Computed values

Pm-3n W(111) on Fd-3m Ge(111) was studied in r2SCAN+rVV10 with HSE06 band edges (remark: this method failed a lab check: a barrier's change between two metals on one substrate), where its n-SBH equals 0.633 eV and its p-SBH equals 0.0377 eV. In experiments on W on Ge, the Schottky barrier for electrons is 0.48 eV (300 K).
Within r2SCAN+rVV10, cubic CsPbBr3 (110) with a fcc Au (110) overlayer, lattice match 2 is found to have a shortest interfacial contact distance of 2.57 Å and an interface dipole of 0.407 eV.
Within r2SCAN+rVV10, orthorhombic BaSi2O5 (100) with a hexagonal BN (0001) overlayer is found to have a work of separation of 0.292 J/m^2, a shortest interfacial contact distance of 3.11 Å and an interface dipole of 0.121 eV.
Pm-3m BaZrO3(110) on I-42d CuInSe2(110) was studied in r2SCAN+rVV10 with HSE06 band edges, where its ΔEv (BaZrO3 relative to CuInSe2) equals -2.55 eV and its ΔEc (BaZrO3 relative to CuInSe2) equals 1.39 eV.
an AuBa/a-HfSiO4 gate stack was studied in DFT (r2SCAN) (remark: a learned potential made the glass; this method failed a lab check: effective work function on HfO₂), where its EWF equals 3.55 eV.
orthorhombic Na2PtO2 (010) with a rutile RuO2 (110) overlayer was studied in r2SCAN+rVV10 (remark: this method failed a lab check: work of separation), where its work of separation equals 1.39 J/m^2.
orthorhombic MgSiN2 (010) with a cubic Nb3Pt (100) overlayer was studied in r2SCAN+rVV10, where its shortest interfacial contact distance equals 2.07 Å and its interface dipole equals 0.266 eV.
Within HSE06 + SOC, In0.25Ga0.75As0.75Sb0.25/AlAs0.5625Sb0.4375 on InP(001) is found to have a ΔEc (AlAs0.5625Sb0.4375 relative to In0.25Ga0.75As0.75Sb0.25) of 0.617 eV, a ΔEv (In0.25Ga0.75As0.75Sb0.25 relative to AlAs0.5625Sb0.4375) of 0.401 eV, a calculated band gap Eg of In0.25Ga0.75As0.75Sb0.25 of 0.534 eV and a calculated band gap Eg of AlAs0.5625Sb0.4375 of 1.55 eV.
Within r2SCAN+rVV10, Zr(0001) on YF3(001) (β-YF3 structure) (remark: this method failed a lab check: a work of adhesion's change between two substrates) is found to have a work of separation of 1.26 J/m^2, a metal–substrate work of adhesion Wa (not exceeding 2σ_metal) of 1.26 J/m^2 and a θc of 111 deg.
Within a dielectric-dependent hybrid + SOC, AgNbO3/NaTa0.25Sb0.75O3 on GdScO3(001) (remark: this method failed a lab check: barrier for electrons) is found to have a ΔEc (NaTa0.25Sb0.75O3 relative to AgNbO3) of 0.338 eV.
rock-salt ZrN was studied in DFT (r2SCAN), where its in-plane strain for the best match to the ZnO(0001) substrate without symmetry breaking equals 0.20 %, its minimum matching area on ZnO(0001) within 2% lattice mismatch equals 9.00 Å², its lattice mismatch strain with ZnO(0001) for the best simple match that retains symmetry equals 0.20 % and its epitaxial strain on ZnO(0001) (best simple match) equals 0.20 %.
Within r2SCAN+rVV10 with HSE06 band edges, P63/mmc V2AlC(0001) on R-3c InF3(01-12), fit 2 (remark: this method failed a lab check: a barrier's change between two metals on one substrate) is found to have an n-SBH of -0.0937 eV and a p-SBH of 6.53 eV.
Within r2SCAN+rVV10, zinc-blende AlSb (110) with a C15 NdMg2 (110) overlayer is found to have a shortest interfacial contact distance of 2.71 Å and an interface dipole of -1.20 eV.
NbN in P-6m2 was studied in DFT (r2SCAN), where its formation energy from the elements equals -1.33 eV/atom. When NbN (hexagonal) is measured, the formation enthalpy is -1.23 eV/atom.
Within r2SCAN+rVV10, P63/mmc C(0001) on Fm-3m K2Te(111) is found to have a shortest interfacial contact distance of 3.15 Å and an interface dipole of 0.837 eV.
Within r2SCAN+rVV10, hexagonal BN (0001) with a hexagonal Ti (10-10) overlayer, lattice match 2 is found to have a shortest interfacial contact distance of 2.19 Å and an interface dipole of 0.877 eV.